amorphous In-Ga-Zn-O (In:Ga:Zn = 2:3:1), O atom (bonded to 2 Ga and 1 Zn; 3.93 Å from the defect) at interstitial H (charge -1; as a hydroxyl; nearest metals Ga at 2.6 Å, Ga at 2.6 Å, Ga at 2.8 Å, Ga at 3.4 Å and Zn at 3.4 Å) by DFT (r2SCAN) (remark: such values missed their lab check; a learned potential made the glass; it may ionize in a larger cell; metals trap two of the electrons, and in HSE06 such forms are almost never as stable as charge +1; the sign means little, as η is near 1) -> ¹⁷O NMR quadrupolar coupling parameter C_Q 4.31 MHz, quadrupole asymmetry parameter η 0.98